First-principles data

| Formula | Symmetry | Case | Functional | Formation energy [eV/atom] | experimental value |
|---|---|---|---|---|---|
| K3TeCl | Pnma, #62 | - | r2SCAN+rVV10 | -1.60 | - |
| NaTlNiF6 | P-31c, #163 | - | HSE | -2.30 | - |
| CaNiGa4 | Cmcm, #63 | - | DFT-LDA | -0.50 | - |
| Cu3TaTeSe2S | Cm, #8 | - | r²SCAN | -0.56 | - |
| Ga5Sb3Te3 | Pmm2, #25 | - | r2SCAN+rVV10 | -0.28 | - |
| KBaPS4 | Pnma, #62 | - | r²SCAN | -1.40 | - |
| Ga6Ge5 | R-3c, #167 | - | r²SCAN | 0.07 | - |
| gamma-Nb5Si3 | - | spin polarisation off | r²SCAN | -0.63 | Nb5Si3 (I4/mcm): formation enthalpy = -486 kJ/mol (298 K) |